DFT results

Within r2SCAN+rVV10, a single cobalt adatom at a close-packed step of Ni(100) (remark: this method missed its lab check on barriers) is found to have a hopping barrier on the upper terrace of 0.746 eV, a hopping barrier along the step's foot of 0.493 eV, a barrier for descending the step by a hop, from its upper edge of 1.209 eV, a Ehrlich-Schwoebel barrier by a hop (descent saddle less terrace saddle) of 0.608 eV, a barrier for descending the step by exchange, from its upper edge of 0.884 eV and a Ehrlich-Schwoebel barrier by exchange (descent saddle less terrace saddle) of 0.283 eV.